We ran r2SCAN on ScGaAlN3 (space group I4mm) and found that its direction-averaged hole mass mh (harmonic mean) is 0.361 m0.
We ran r2SCAN-L on CdAl2Te2Se2 (space group C2) (remark: doubtful) and found that its direction-averaged hole mass mh (harmonic mean) is 0.442 m0.
We ran rVV10 on W5S6Se4 (space group Cm) and found that its direction-averaged hole mass mh (harmonic mean) is 0.767 m0.
We ran SCAN on Ga2BAlN3As (space group Pm) and found that its direction-averaged hole mass mh (harmonic mean) is 0.344 m0.
We ran N12 on NaBaTeF (space group P4/nmm) (remark: doubtful) and found that its direction-averaged hole mass mh (harmonic mean) is 0.719 m0.
When Ca4N2Se (space group Cmcm) is calculated with PBEsol, the direction-averaged hole mass mh (harmonic mean) is 1.017 m0, the polycrystalline shear modulus in the Voigt-Reuss-Hill approximation is 38.57 GPa, the VRH Young's modulus is 97.20 GPa, the Poisson's ratio (Hill) is 0.260 and the polycrystalline longitudinal elastic wave velocity vl is 6.006 km s⁻¹.
When BiSeO (space group I4/mmm) is calculated with r2SCAN, the direction-averaged hole mass mh (harmonic mean) is 0.628 m0.
We ran PBEsol on MgSnPAs (space group I212121) and found that its direction-averaged hole mass mh (harmonic mean) is 0.196 m0, its polycrystalline shear modulus in the Voigt-Reuss-Hill approximation is 23.53 GPa, its VRH Young's modulus is 61.82 GPa, its Poisson's ratio (Hill) is 0.313 and its polycrystalline longitudinal elastic wave velocity vl is 4.677 km s⁻¹.
When YScAlN3 (space group P3m1) is calculated with AM05 (remark: doubtful: the gap is so narrow that the bands may be inverted), the direction-averaged hole mass mh (harmonic mean) is 0.410 m0.
We ran optB88-vdW on SnPb3Te4 (space group Pm-3m) and found that its direction-averaged hole mass mh (harmonic mean) is 0.062 m0, its polycrystalline shear modulus in the Voigt-Reuss-Hill approximation is 23.45 GPa, its VRH Young's modulus is 58.21 GPa, its highest Γ-point phonon frequency of the simulation cell is 71.02 1/cm, its PbTe–SnTe mixing energy (Fm-3m endmembers as reference) is 2.194 meV atom⁻¹ and its Poisson's ratio (Hill) is 0.241.
We ran r2SCAN on InPS2Se2 (space group C2) and found that its direction-averaged hole mass mh (harmonic mean) is 0.751 m0.
When BaCaSnO4 (space group Cmcm) is calculated with PBEsol (remark: doubtful), the direction-averaged hole mass mh (harmonic mean) is 1.509 m0.